[HSE06+D3] ScIn(NH2)S2Cl (space group P2_1/m, No. 11): average volume per atom = 16.3 Å³ per atom
[DFT-r2SCAN] Zn3Ga10GeAs14 (space group C2, No. 5): average volume per atom = 22.6 Å³ per atom
[DFT-r2SCAN] PdTiF6 (space group R-3, No. 148): average volume per atom = 13.5 Å³ per atom
[DFT-r2SCAN] Hf3O5(TeO3) (space group P-3, No. 147): average volume per atom = 13.5 Å³ per atom
[DFT-r2SCAN] KSc2OTe2 (space group P4/mmm): average volume per atom = 25.7 Å³ per atom
[DFT-r2SCAN] Y6SnS4 (space group Cmcm): average volume per atom = 23.5 Å³ per atom
[DFT-HSE06] NbCuAu7In (space group Cm, No. 8): average volume per atom = 17.3 Å³ per atom
[DFT-r2SCAN] V13S16 (space group P-1, No. 2): average volume per atom = 16.5 Å³ per atom